Simulation summary

Formula	Space group	Functional	Result
triclinic F₃GaLi	P1̄	r²SCAN	density 3.54 g/cc; atomisation energy per atom 4.22 eV per atom
trigonal CuMgP₂Sc	P3m1	r²SCAN	density 3.68 g/cc; E_compound − E_competing phases 24 meV atom⁻¹; atomisation energy per atom 4.24 eV per atom